First-principles data

[PBE0] LuAP perovskite: bandgap calculated with the PBE0 hybrid functional = 8.50 eV